First-principles data

Within RPBE + transition-state theory with a kT/h prefactor, a •C≡Si_3 centre near the polar-face 4H-SiC/SiO$_2$ interface (0.8 Å into the 4H-SiC from interface 2, the C face, (000-1), of 4H-SiC against SiO2, total charge 0, reaction: C-H + HCl → C-Cl + H2) (remark: one path at one site in one model; an end point may not be fully relaxed; the products have a lower arrangement; not checked against measurements) is found to have a log10 k$_r$ (s⁻¹, ZPE-corrected, T = 125 °C) of -3.0 and a log10 k$_r$ (s⁻¹, ZPE-corrected, T = 400 °C) of 3.7. Within HISS + transition-state theory with a kT/h prefactor, Si• with Ge, O and Si back bonds near the interface of HfO$_2$/SiO$_2$ on Si$_{0.5}$Ge$_{0.5}$(001) coherently strained to Si (0.4 Å into the Si0.5Ge0.5 from interface 4, the lower (001) face of Si0.5Ge0.5 against SiO2, total charge 0, reaction: Si-H + H′2 → Si-H′ + HH′) (remark: one path at one site in one model; the products have a lower arrangement; the same calculation in HSE06 missed its lab check) is found to have a log10 k$_r$ (s⁻¹, ZPE-corrected, T = 125 °C) of -9.7 and a log10 k$_r$ (s⁻¹, ZPE-corrected, T = 400 °C) of -0.2. Within RPBE + transition-state theory with a kT/h prefactor, a dangling bond of O3≡Si• type near the Si(110)/SiO$_2$ interface (4.3 Å into the amorphous SiO2 from interface 2, total charge 0, reaction: Si-H + HCl → Si-Cl + H2) (remark: one path at one site in one model; not checked against measurements) is found to have a log10 k$_r$ (s⁻¹, ZPE-corrected, T = 125 °C) of -18.9 and a log10 k$_r$ (s⁻¹, ZPE-corrected, T = 400 °C) of -5.6. Within r2SCAN+rVV10 + transition-state theory with a kT/h prefactor, a regular Si-O bond near the interface of HfO2/SiO2 on Si(110) (1.0 Å into the amorphous SiO2 from interface 1, the upper (110) face of Si against SiO2, total charge 0, reaction: among the atoms of Si-O + H2, a step that breaks H-H and forms O-H and Si-H) (remark: one path at one site in one model; a more direct path may be much lower; may include a change elsewhere in the stack; not checked against measurements) is found to have a log10 k$_r$ (s⁻¹, ZPE-corrected, T = 125 °C) of 8.7 and a log10 k$_r$ (s⁻¹, ZPE-corrected, T = 400 °C) of 10.6. a Ge•(Si₂Ge) dangling bond near the relaxed Si$_{0.5}$Ge$_{0.5}$(001)/SiO$_2$ boundary (0.5 Å into the Si0.5Ge0.5 from interface 2, total charge 0, reaction: Ge-H + HF → Ge-F + H2) was studied in RPBE + transition-state theory with a kT/h prefactor (remark: one path at one site in one model; the products have a lower arrangement; not checked against measurements), where its log10 k$_r$ (s⁻¹, ZPE-corrected, T = 125 °C) equals 2.1 and its log10 k$_r$ (s⁻¹, ZPE-corrected, T = 400 °C) equals 6.8. Within HISS + transition-state theory with a kT/h prefactor, an As dangling bond (backed by two Ga and one As) near the interface of Al2O3 on As-terminated GaAs(001) (1.6 Å into the GaAs from interface 2, the lower As-terminated (001) face of GaAs against Al2O3, total charge 0, reaction: As• + NH3 → As-NH2 + H) (remark: one path at one site in one model; the released atom ends up bonded, not free; an end point may not be fully relaxed; more than one step, with one saddle converged; not checked against measurements) is found to have a log10 k$_r$ (s⁻¹, ZPE-corrected, T = 125 °C) of -2.0 and a log10 k$_r$ (s⁻¹, ZPE-corrected, T = 400 °C) of 4.3. an O vacancy near the interface of amorphous HfO2 on amorphous Al2O3 (0.1 Å into the amorphous Al2O3 from interface 1, total charge +2, reaction: H in the O vacancy + H on a nearby anion → the vacancy + H2) was studied in HISS + transition-state theory with a kT/h prefactor (remark: one path at one site in one model; the vacancy has moved by the end; not checked against measurements), where its log10 k$_r$ (s⁻¹, ZPE-corrected, T = 125 °C) equals -4.9 and its log10 k$_r$ (s⁻¹, ZPE-corrected, T = 400 °C) equals 2.6. an O vacancy near the interface of SiO$_2$ on polar GaN surfaces (6.1 Å into the amorphous SiO2 from interface 1, the Ga face, (0001), of GaN against SiO2, total charge +1, reaction: Si-H-Si → Si-Si + H on a nearby anion) was studied in HISS + transition-state theory with a kT/h prefactor (remark: one path at one site in one model; more than one step, with one saddle converged; the products have a lower arrangement; not checked against measurements), where its log10 k$_r$ (s⁻¹, ZPE-corrected, T = 125 °C) equals 5.0 and its log10 k$_r$ (s⁻¹, ZPE-corrected, T = 400 °C) equals 8.5. an N vacancy near the heterointerface of Al$_{0.25}$Ga$_{0.75}$N grown pseudomorphically on GaN(0001) (4.2 Å into the GaN from interface 1, the Ga face, (0001), of GaN against Al0.25Ga0.75N, total charge +1, reaction: the N vacancy + H2 → 2 H on its cations) was studied in r2SCAN + transition-state theory with a kT/h prefactor (remark: one path at one site in one model; not checked against measurements), where its log10 k$_r$ (s⁻¹, ZPE-corrected, T = 125 °C) equals -11.0 and its log10 k$_r$ (s⁻¹, ZPE-corrected, T = 400 °C) equals -1.0.